Computed values

CdZnSeTe (space group Pm), P dopant on a Te site (P_{Te}) (next to 1 Cd and 3 Zn), site fraction 1/8
functional: r2SCAN+SOC
remark: doubtful: it includes the strain energy of another functional's geometry
substitution energy: 1.43 eV

LaYBiTe (space group R3m), P dopant on a Te site (P_{Te}), site fraction 1/7
functional: rMS-RPBEl
remark: doubtful: it includes the strain energy of another functional's geometry
substitution energy: -0.26 eV

MgIn₂Se₄ (space group I4̄), I dopant on a Se site (I_{Se}), site fraction 1/20
functional: HSE06 hybrid DFT
remark: doubtful: it includes the strain energy of another functional's geometry
substitution energy: 1.68 eV

Ag₃PS₄ (space group Pmn2₁), vanadium dopant on a P site, site fraction 1/4
functional: HSE06 hybrid DFT
substitution energy: -1.50 eV

Zr₂S₃Te (space group C2/m), Sb dopant on a S site (Sb_{S}) (site 2 of 3), site fraction 1/18
functional: rVV10
substitution energy: 2.78 eV

Mg2HfGa5 (space group C2/m), Si substituting for Ga (next to 8 Ga and 4 Hf), 1 in 20
functional: GGA-PBEsol
remark: doubtful
substitution energy: 0.17 eV

Sn₃Ge₈Si (space group P3m1), Al dopant on a Si site (Al_{Si}), site fraction 1/4
functional: DFT-LDA
remark: doubtful
substitution energy: -0.18 eV

Y₅NiSe₄ (space group I4/m), S dopant on a Se site (S_{Se}), site fraction 1/12
functional: HSE06 hybrid DFT
substitution energy: -0.39 eV

CaF2-type CoSi₂, Mo dopant on a Co site (Mo_{Co}), site fraction 1/8
functional: GGA-PBEsol
substitution energy: 2.17 eV

In2MnTeO8 (space group Cmmm), Pb substituting for In, 1 in 4
functional: GGA-PBEsol
remark: doubtful
substitution energy: 1.95 eV

Sr₂MgIn₇ (space group P4̄m2), Zn dopant on an In site (Zn_{In}) (site 2 of 5), site fraction 1/28
functional: optB88-vdW
remark: doubtful: it includes the strain energy of another functional's geometry
substitution energy: -0.06 eV

Pd7ZnAs2Te2 (space group I4/mmm), Bi substituting for As, 1 in 4
functional: MACE-MPA-0 (machine-learned potential)
substitution energy: 0.63 eV

Al (space group I4/mmm, No. 139), Bi substitutional, sublattice concentration 1/36
functional: BEEF-vdW
substitution energy: 1.85 eV

AgAl4 (space group C2/m), Si substituting for Al, 1 in 24
functional: SevenNet-l3i5 (machine-learned potential)
remark: doubtful: it relaxed to a cell whose proportions differ from the given one's by over 8%
substitution energy: 0.37 eV

ZrB₂ (space group P3̄m1), Mo dopant on a Zr site (Mo_{Zr}), site fraction 1/18
functional: GGA-PBEsol
substitution energy: 2.39 eV

Mg₅In (space group C2/m), Ca dopant on a Mg site (Ca_{Mg}) (site 3 of 3), site fraction 1/45
functional: optB88-vdW
remark: doubtful: it includes the strain energy of another functional's geometry
substitution energy: -0.38 eV

Mg3Pt2Sn2 (space group P63/mmc), Cu substituting for Mg (11-fold site), 1 in 18
functional: GGA-PBEsol
substitution energy: 0.50 eV

bcc Au, substitutional As impurity (As_{Au}), site fraction 1/32
functional: MACE-MPA-0 (machine-learned potential)
substitution energy: 0.64 eV

TaFe₄Rh (space group F4̄3m), Ni dopant on a Fe site (Ni_{Fe}), site fraction 1/16
functional: HSE06 hybrid DFT
remark: doubtful: it includes the strain energy of another functional's geometry
substitution energy: -0.46 eV

MgYCu (space group Pbcm), Au substituting for Mg, 1 in 8
functional: r2SCAN+SOC
substitution energy: -1.39 eV

YPt₃P (space group Pm), Se dopant on a P site (Se_{P}), site fraction 1/6
functional: r2SCAN meta-GGA
substitution energy: 1.89 eV

La₃Cu (space group Pnma), Lu dopant on a La site (Lu_{La}) (15-fold site), site fraction 1/24
functional: optB86b-vdW
remark: doubtful: it includes the strain energy of another functional's geometry
substitution energy: 0.06 eV

CdZn₄Se₂Te₃ (space group Cm), Sb dopant on a Te site (Sb_{Te}) (next to 3 Cd and 1 Zn), site fraction 1/9
functional: GGA-PBEsol
substitution energy: 1.30 eV

A15 Mo₃Ir, Hf dopant on a Mo site (Hf_{Mo}), site fraction 1/24
functional: PET-OMat-S (machine-learned potential)
substitution energy: -0.51 eV

Zr₂TiGeO₈ (space group Cmmm), N dopant on an O site (N_{O}) (next to 1 Ge and 2 Zr), site fraction 1/32
functional: HSE06 hybrid DFT
substitution energy: 5.11 eV

La₄AlSn₃ (space group Pmm2), Cd dopant on an Al site (Cd_{Al}), site fraction 1/4
functional: PET-MAD-S 1.6 (machine-learned potential)
substitution energy: 0.18 eV

BaAu4Bi (space group F-43m), Pt substituting for Au, 1 in 16
functional: GGA-PBEsol
substitution energy: 0.23 eV

Y₈P₃Se₄S (space group R3̄m), Sc dopant on an Y site (Sc_{Y}) (next to 2 P, 1 S and 3 Se), site fraction 1/16
functional: BEEF-vdW
remark: doubtful: it includes the strain energy of another functional's geometry
substitution energy: 0.48 eV

NaLi2InF6 (space group R3), Pb substituting for Li (site 1 of 2), 1 in 8
functional: HSE06 hybrid DFT
remark: doubtful: it includes the strain energy of another functional's geometry
substitution energy: 5.57 eV

Y2IrRh3Ge4 (space group C222), Si substituting for Ge (next to 1 Ge and 4 Rh), 1 in 12
functional: HSE06 hybrid DFT
substitution energy: -0.60 eV

Rb₂GeF₆ (space group P6₃mc), Ba dopant on a Rb site (Ba_{Rb}) (site 1 of 2), site fraction 1/8
functional: r2SCAN+D3(BJ)
remark: doubtful: it includes the strain energy of another functional's geometry
substitution energy: -0.41 eV

Ti₅ZnAl₂ (space group C2/m), Cd dopant on an Al site (Cd_{Al}), site fraction 1/8
functional: HSE06 hybrid DFT
substitution energy: 1.21 eV